Calculated properties

Task: estimate the HSE06 result for O vacancy with added F near the amorphous La2O3/amorphous SiO2 interface (a-La2O3 side of interface 1, d = 6.1 Å) (remark: one site in one model; a nearby site is lower; a lower state of another sort isn't counted; a lower structure may be missing; not checked against measurements).
Answer: binding energy relative to interstitial F 5.2 Å into amorphous La2O3, bound positive, Fermi level at the amorphous La2O3 valence band edge 3.82 eV